DFT results

| crystal | symmetry | method | mean bond length between the Bi site and its 2 nearest neighbours [Å] |
|---|---|---|---|
| K4LiCuAsBi | Cm | HSE06 | 2.675 |